* monoclinic antimony phosphate in P21/m: rev-vdW-DF2 density ρ 4.38 g/cm3, energy above the lowest-energy combination of other phases -70 meV/atom; vs experimental value: density 4.45 g/cm³ (X-ray density)
* rhombohedral SrZnSn2O6 in R3: r2SCAN meta-GGA density ρ 6.29 g/cm3, cohesive energy 4.73 eV atom⁻¹